First-principles data

Formula  Case  Functional  d(Cu–O) for the 7th closest O atom among the neighbours of Cu and of its initial site [Å]  Radial force constant for the 7th shortest Cu–O contact (counting O atoms neighbouring Cu or its unrelaxed site) [eV/Å²]
monoclinic hafnia  Cu-on-Hf substitution (Cu_Hf), charge -2, 1 unpaired electron, Cu relaxed off the site  r2SCAN meta-GGA  2.92  -0.7